When chalcopyrite CdSnAs₂ (I4̄2d, No. 122) is calculated with HSE06 hybrid DFT, the calculated smallest direct gap is 0.27 eV and the calculated band gap including spin-orbit coupling is 0.19 eV. When it is measured, the band gap is 0.26 eV (chalcopyrite, 0 K) and the band gap is 0.26 eV (chalcopyrite, 298 K).

We ran r2SCAN meta-GGA on FeSi₂₂O₄₄(PO₄) (P1, No. 1) and found that its formation enthalpy is -2.92 eV/atom.

We ran HSE06 hybrid DFT on Cs₈Pb₇SnO₁₂ (P1, No. 1) and found that its calculated smallest direct gap is 2.86 eV, its calculated band gap including spin-orbit coupling is 2.81 eV, its mass density is 4.88 g cm⁻³ and its decomposition energy (negative if stable) is 43 meV per atom.

We ran G0W0 from r²SCAN, before the exciton on Al₂Ge₅O₁₃ (P1̄, No. 2) and found that its calculated G₀W₀ quasiparticle gap (excitonic effects neglected) is 5.37 eV.

When GaSi₄Te (R3m, No. 160) is calculated with the RPA on parting layers (on PBEsol's orbitals, with r²SCAN+D4's spacing and relaxation), the exfoliation energy in the random phase approximation is 12.2 meV Å⁻².

When Pt₃₃Te₃₁ (R3m, No. 160) is calculated with r²SCAN+rVV10, the mass density is 11.99 g cm⁻³, the decomposition energy (negative if stable) is 29 meV per atom, the E_coh is 4.70 eV/atom and the DOS at the Fermi level is 0.45 per eV per atom.

We ran a hydrogen-like model (on r²SCAN's band mass) on interstitial H in BiCuOTe (P4/nmm) (remark: a hydrogen-like estimate) and found that its donor depth below E_c is 0.00 eV and its trap depth of the deepest defect level, relative to the nearest band edge is 0.00 eV.

When ordered Ba₀.₇₅Sr₀.₂₅Ag₂SiS₄ (P222, No. 16) is calculated with r²SCAN+rVV10, the formation enthalpy is -1.06 eV/atom.

We ran r2SCAN meta-GGA on a neutral Cu vacancy in Cu12Sb3AsS16 (Amm2) (Cu-rich) and found that its formation enthalpy is 0.58 eV.

When BaCuSi (202̄3) (P6₃/mmc, No. 194) is calculated with r2SCAN meta-GGA, the electron work function is 2.42 eV.

We ran r²SCAN+D4 on the (2-1-12) surface of Al2TaS6 (P-31m) and found that its γ_surf is 0.30 J/m^2.

When Ni₃Pd (P6₃/mmc, No. 194) is calculated with r2SCAN meta-GGA, the elastic shear modulus is 70 GPa and the Young's modulus E is 189 GPa.

When AlGeAsO6 (P42nm) is calculated with r²SCAN+rVV10, averaged at 300 K, the average effective mass of holes is 1.39 m_0.

We ran r2SCAN meta-GGA on NdCoSi₂ (Cmcm, No. 63) and found that its mean atomic volume is 17.1 Å³ per atom.

When Ni₇PtGa₁₆S₃₂ (C2/m, No. 12) is calculated with r²SCAN+rVV10, the mean atomic volume is 19.5 Å³ per atom.

When Mn₂Fe₇Si₃ (101) (P2₁/m, No. 11) is calculated with r2SCAN meta-GGA, the electron work function is 4.32 eV.